With PBEsol, we obtain for diffusion of the Si vacancy along the coincidence interface of B20 CoSi(001) with O-terminated α-quartz SiO2(0001) (matched at 8:7 surface cells, rotated by 0°, SiO2 strained by 2.9% and 1.8%) (remark: the same calculation in r2SCAN missed its lab check; an idealized interface; the host has moments that may be an artifact; not relaxed in its magnetic state; the interface was relaxed in a higher electronic state) an energy of the defect at the boundary minus that of the same defect in bulk CoSi of -1.50 eV.